We ran anisotropic Eliashberg theory in PBEsol on NaPo (space group P63/mmc) and found that its superconducting transition temperature from anisotropic Eliashberg theory is 1.9 K.
When Ni2CuCdN (space group P4/mmm) is calculated with anisotropic Eliashberg theory in PBEsol, the superconducting transition temperature from anisotropic Eliashberg theory is 0.0 K.
We ran anisotropic Eliashberg theory in PBEsol on Ti3N2H (space group R3m) and found that its superconducting transition temperature from anisotropic Eliashberg theory is 1.4 K.
We ran anisotropic Eliashberg theory in PBEsol on lithium rhodium phosphide (LiRh2P) (space group Fm-3m) and found that its superconducting transition temperature from anisotropic Eliashberg theory is 0.0 K.
When the Cu-Al compound CuAl4 (space group P4/mcc) is calculated with anisotropic Eliashberg theory in PBEsol, the superconducting transition temperature from anisotropic Eliashberg theory is 3.1 K.
We ran anisotropic Eliashberg theory in PBEsol on the Zr-Os-Bi compound Zr6OsBi2 (space group P-62m) and found that its superconducting transition temperature from anisotropic Eliashberg theory is 6.0 K.
We ran anisotropic Eliashberg theory in PBEsol on the Ra-Au-Hg-Tl compound Ra4AuHg2Tl (space group R-3m) and found that its superconducting transition temperature from anisotropic Eliashberg theory is 0.4 K.
We ran anisotropic Eliashberg theory in PBEsol on the Li-Au compound Li3Au (space group Fm-3m) and found that its superconducting transition temperature from anisotropic Eliashberg theory is 1.4 K.
We ran anisotropic Eliashberg theory in PBEsol on the Ba-Tl-In-Sn compound Ba5Tl2In3Sn (space group P-6m2) and found that its superconducting transition temperature from anisotropic Eliashberg theory is 0.4 K.
We ran anisotropic Eliashberg theory in PBEsol on the Ra-Sr compound RaSr4 (space group I4/m) and found that its superconducting transition temperature from anisotropic Eliashberg theory is 0.0 K.
We ran anisotropic Eliashberg theory in PBEsol on MgTa3C4 (space group Pm-3m) and found that its superconducting transition temperature from anisotropic Eliashberg theory is 4.9 K.
We ran anisotropic Eliashberg theory in PBEsol on ScPtCu4 (space group F-43m) and found that its superconducting transition temperature from anisotropic Eliashberg theory is 0.1 K.
We ran anisotropic Eliashberg theory in PBEsol on CaAu2 (space group I4/mmm) and found that its superconducting transition temperature from anisotropic Eliashberg theory is 0.0 K.
When ullmannite-type PdSbS is calculated with anisotropic Eliashberg theory in PBEsol, the superconducting transition temperature from anisotropic Eliashberg theory is 0.6 K.
We ran anisotropic Eliashberg theory in PBEsol on the Na-Sr-Au compound NaSrAu4 (space group Imm2) and found that its superconducting transition temperature from anisotropic Eliashberg theory is 0.0 K.
When the Mg-In compound MgIn2 (space group I4/mmm) is calculated with anisotropic Eliashberg theory in PBEsol, the superconducting transition temperature from anisotropic Eliashberg theory is 2.1 K.